Simulation summary

With HSE06, we obtain for CsBaP (P4/nmm) a calculated band gap of 1.51 eV.

With r2SCAN, we obtain for AuGaTi (F-43m, no. 216) (at the lattice parameters of HfAuGa) a calculated band gap of 0.66 eV.

Calculations on Br5K2P (C2, no. 5) with rMS-RPBEl yield a calculated band gap of 2.82 eV.

With HSE06, we obtain for CdF6InRb (P312, no. 149) a calculated band gap of 6.48 eV.

With PBE0-1/3, we obtain for AgBr2Li4N (R-3m, no. 166) (at the lattice parameters of NaLi4NBr2) a calculated band gap of 2.85 eV.

With DD-r2SCANH, we obtain for C4CuGaN4 (P-43m, no. 215) a calculated band gap of 6.51 eV.

Calculations on Nb6InSn (Pm-3) (+2% uniaxial strain along [001]) with HSE06 yield a calculated band gap of 0.00 eV.

With r2SCAN, we obtain for BaTe (barium telluride) (P63/mmc, no. 194) (at p = 1.5 GPa) a calculated band gap of 2.05 eV.

With rev-vdW-DF2, we obtain for HfLi3Se6Zr2 (P-31m, no. 162) a calculated band gap of 0.00 eV.

Calculations on 1T-HfS2 (P-3m1) with rev-vdW-DF2 yield a calculated band gap of 0.91 eV. When it is measured, the band gap is 1.96 eV (indirect).

Calculations on Ba2Nb2O7 (C2/m, no. 12) (+3% axial strain along [010] at fixed cross-section) with evGW0@r2SCAN yield a calculated band gap of 5.95 eV.

Calculations on β-tungsten disilicide with sX-LDA yield a calculated band gap of 0.25 eV. As measured, WSi2 (hexagonal, P6222) has a band gap of 0.4 eV (film, thermal gap from intrinsic region above 800 K, metastable phase, sheet resistivity vs temperature).

Calculations on Ag3CuNi (Cm, no. 8) (at p = 4 GPa) with PBEsol yield a calculated band gap of 0.00 eV.

With LDA, we obtain for Zr3Nb3Ir2 (R32) a calculated band gap of 0.00 eV.

With OFR2, we obtain for Ge2LaPdSi (I4mm, no. 107) (+2% (100) biaxial strain) a calculated band gap of 0.00 eV.

With r2SCAN+D3(BJ), we obtain for MgSnO3 (magnesium metastannate) (P21/m, no. 11) (+1.5% (001) biaxial strain) a calculated band gap of 2.26 eV. Measurements on MgSnO3 (phase not stated) find an optical gap of 3.38 eV (film, direct allowed, spray-deposited from 1:1 Mg:Sn solution, annealed at 500 C, Tauc plot).

With r2SCAN, we obtain for Si (silicon) (C2/m, no. 12) (at p = 0.5 GPa) a calculated band gap of 0.42 eV. Measurements on Si (phase not stated) at ambient pressure find a band gap of 1.12 eV (298 K, indirect, bulk).

Calculations on BiIn2S6Sb (Pmn21, no. 31) with HSE06 yield a calculated band gap of 2.22 eV.

With HSE06, we obtain for As2BaSrZn (Cmc21, no. 36) (at the lattice parameters of BaSrZnP2) a calculated band gap of 1.16 eV.

With B1WC, we obtain for BaAl2O4 (barium aluminate) (P6322, no. 182) (-1.5% axial strain in the [0001] direction) a calculated band gap of 5.38 eV. Experiment gives unstrained BaAl2O4 (P63) a band gap of 5.8 eV (approximate).

Calculations on Al2NiS4 (C2/m, no. 12) (at the lattice parameters of NiGa2S4) with PBEsol+U+SOC yield a calculated band gap of 1.52 eV.

With GW (G₀W₀@r2SCAN), we obtain for BSe (R-3m) (+1.6% biaxial strain in the (0001) plane, other dimensions held) (remark: doubtful: a control may not isolate what it is meant to, or may not be quite as described) a calculated band gap of 2.71 eV.

Calculations on LaZn3 (Pmmn, no. 59) (at the lattice parameters of LaAl3) with HSE12s yield a calculated band gap of 0.00 eV.

With HSE06, we obtain for BrCaCl (P21/m, no. 11) a calculated band gap of 6.26 eV.